First-principles data

HSE predicts that a substitutional Te atom in silicon (charge +1, spin 1/2, about Td symmetry, nucleus: Si with 4 Si at 2.36 Å, 4.49 Å from the atom with the most spin, mean of 6 alike) (remark: probably depends on the cell's size; sensitive to the k-mesh; the isotropic part lacks core polarization) has a weakest principal silicon-29 hyperfine coupling of -13.7 MHz, a median-magnitude eigenvalue of A(²⁹Si) of -14.0 MHz and a largest-magnitude principal value of the ²⁹Si hyperfine tensor of -14.1 MHz.